Computed values

| Compound | Case | Theory | Remark | ¹⁷O C_Q [MHz] |
|---|---|---|---|---|
| amorphous InGaZnO4 | O atom (bonded to 3 In and 1 Ga at 1.91 to 2.34 Å), defect-free, quenched sample 8 | r2SCAN with semicore states | such values missed their lab check; a learned potential made the glass | 3.43 |